Simulation summary

Compound  Space group  Method  Result
intermetallic AgAu₃Zn₄  R3̄m  DFT-r2SCAN  mean Bader effective charge QB of Ag -0.10 e; mean Bader effective charge QB of Au -0.71 e; mean Bader effective charge QB of Zn 0.56 e
C₁₂H₂₂ClNO₄  P2₁  r2SCAN+rVV10  mean Bader effective charge QB of C 0.36 e; mean Bader effective charge QB of H 0.10 e; mean Bader effective charge QB of O -1.17 e; mean Bader effective charge QB of N -1.12 e; mean Bader effective charge QB of Cl -0.74 e
CaYbNBr  R3m  DFT-r2SCAN  mean Bader effective charge QB of Ca 1.42 e; mean Bader effective charge QB of Yb 1.46 e; mean Bader effective charge QB of N -2.01 e; mean Bader effective charge QB of Br -0.86 e
sodium barium neptunium oxide (NaBa₃NpO₆)  R3̄c  r2SCAN+U  mean Bader effective charge QB of Na 0.86 e; mean Bader effective charge QB of Ba 1.55 e; mean Bader effective charge QB of Np 2.56 e; mean Bader effective charge QB of O -1.34 e
B₁₇H₁₇S₂  P1̄  r2SCAN+rVV10  mean Bader effective charge QB of B 0.71 e; mean Bader effective charge QB of H -0.59 e; mean Bader effective charge QB of S -1.01 e
cesium cadmium manganese chloride (Cs₃CdMn₂Cl₉)  P3̄m1  r2SCAN+U+rVV10  mean Bader effective charge QB of Cs 0.87 e; mean Bader effective charge QB of Cd 1.24 e; mean Bader effective charge QB of Mn 1.47 e; mean Bader effective charge QB of Cl -0.76 e
copper iridium oxide (Cu₃Ir₄O₁₂)  Im3̄  r2SCAN+U  mean Bader effective charge QB of Cu 1.20 e; mean Bader effective charge QB of Ir 1.97 e; mean Bader effective charge QB of O -0.96 e
C₁₄H₁₆CuN₆S₂  Cmc2₁  r2SCAN+rVV10  mean Bader effective charge QB of Cu 1.15 e; mean Bader effective charge QB of C 0.34 e; mean Bader effective charge QB of N -1.35 e; mean Bader effective charge QB of H 0.11 e; mean Bader effective charge QB of S 0.19 e
intermetallic NiRuAl₂  P4/mmm  DFT-r2SCAN  mean Bader effective charge QB of Ni -1.32 e; mean Bader effective charge QB of Ru -2.73 e; mean Bader effective charge QB of Al 2.03 e
CaCuZn  Pmma  DFT-r2SCAN  mean Bader effective charge QB of Ca 1.38 e; mean Bader effective charge QB of Cu -0.79 e; mean Bader effective charge QB of Zn -0.60 e
rubidium radium niobium sulfide (RbRaNbS₄)  P2₁/m  r2SCAN+rVV10  mean Bader effective charge QB of Rb 0.84 e; mean Bader effective charge QB of Ra 1.54 e; mean Bader effective charge QB of Nb 1.90 e; mean Bader effective charge QB of S -1.07 e
Ce₂OsRhAs₂O₂  P4̄m2  DFT-r2SCAN  mean Bader effective charge QB of Ce 2.01 e; mean Bader effective charge QB of Os -0.34 e; mean Bader effective charge QB of Rh -0.33 e; mean Bader effective charge QB of As -0.35 e; mean Bader effective charge QB of O -1.32 e